Calculated properties

Mo(110) surface with a 1/2 ML (2×1) oxygen overlayer in threefold sites, surface Mo atom (bonded to 2 O and 10 Mo, and to N of the adsorbate; 1.0 Å below the adsorbate-free surface's top heavy atom) beside reacted ZrCp(NMe2)3 (split into C9H17N2Zr (on Mo and O) and C2H6N (on Mo)), θ = 0.89 nm⁻²; RPBE ΔSCF on r2SCAN+rVV10 geometries (remark: its lab check passed, but had no case like this; other products may be lower); Mo 3d5/2 BE (vs. EF, one-point calibration to experiment) 228.35 eV; molybdenum 3d5/2 core-electron binding energy shift (ΔCEBE) from the same level in the substrate 0.45 eV